First-principles data

* MgCoRh2N (space group P4/mmm): DFT-r2SCAN electronic DOS at the Fermi energy 0.55 per eV per atom
* Sc4IrPt5 (space group C2/m): DFT-r2SCAN electronic DOS at the Fermi energy 0.36 per eV per atom
* Ca2Pt2InSn3 (space group Cm): DFT-r2SCAN electronic DOS at the Fermi energy 0.33 per eV per atom
* YRh2Bi2 (space group Pmmn): DFT-r2SCAN electronic DOS at the Fermi energy 0.53 per eV per atom
* Mg2PdIn (space group P63/mmc): DFT-r2SCAN electronic DOS at the Fermi energy 0.34 per eV per atom
* Sr3Ag2In3 (space group Cmcm): DFT-r2SCAN electronic DOS at the Fermi energy 0.66 per eV per atom
* PdAuZnIn (space group F-43m): DFT-r2SCAN electronic DOS at the Fermi energy 0.27 per eV per atom
* Cr3C2 (space group R-3c): DFT-r2SCAN electronic DOS at the Fermi energy 0.57 per eV per atom